DFT results

PBEsol run on Sn1 V5 [Cmmm], (100) surface plane, 8.7 Å thick finished: density of states within about 0.2 eV of the Fermi energy = 1.136 states/eV per atom
r2SCAN+D3(BJ) run on MgY3N [R-3c], (10-10) surface, 5.9 Å film finished: density of states within about 0.2 eV of the Fermi energy = 0.880 states/eV per atom
SG4 run on Ga1 Ru1 V1 [I4mm] finished: density of states within about 0.2 eV of the Fermi energy = 0.511 states/eV per atom, average vF = 3.226 10⁵ m/s
HISS run on Ca1 In1 Mg1 [P4/nmm], (100) surface plane, 17.8 Å thick (remark: doubtful) finished: density of states within about 0.2 eV of the Fermi energy = 0.394 states/eV per atom
PBEsol run on Hf2VPt [P4/mmm], (110) surface, 9.2 Å film finished: density of states within about 0.2 eV of the Fermi energy = 1.114 states/eV per atom, spin polarization around the Fermi energy = 11.11 %, maximum site-projected spin moment = 1.252 Bohr magnetons
mBEEF run on Ag1 Au3 [I4/mmm] finished: density of states within about 0.2 eV of the Fermi energy = 0.267 states/eV per atom, average vF = 12.43 10⁵ m/s
r2SCAN run on Pd3 Te2 [R32], (0001) surface plane, 7.9 Å thick finished: density of states within about 0.2 eV of the Fermi energy = 0.874 states/eV per atom
SG4 run on As1 Nb1 Ni1 [Pnma], (001) surface plane, 3.6 Å thick finished: density of states within about 0.2 eV of the Fermi energy = 1.052 states/eV per atom
HSE06 run on Ni1 Sc1 [Pm-3m], (110) surface plane, 13.3 Å thick finished: density of states within about 0.2 eV of the Fermi energy = 0.577 states/eV per atom
r2SCAN run on La2 Sc1, (110)-oriented slab, around 10 Å in thickness finished: density of states within about 0.2 eV of the Fermi energy = 1.683 states/eV per atom
r2SCAN run on Cr2MoVN4 [P-6m2] finished: density of states within about 0.2 eV of the Fermi energy = 0.443 states/eV per atom
v2-sregTM run on Ca2 Ga2 Sr1 [P4/mbm], (100) surface plane, 12.3 Å thick (remark: doubtful) finished: density of states within about 0.2 eV of the Fermi energy = 0.874 states/eV per atom